First-principles data

Crystal; Symmetry; Theory; Result
Ca3Zn2Al7; R-3m; r²SCAN; "450 nm reflectance 64 %; 550 nm reflectance 65 %; 633 nm reflectance 65 %; 650 nm reflectance 65 %"
CsPbMgCl6; P312; r2SCAN+rVV10; splitting between the top valence band and the next same-spin band 1.17 eV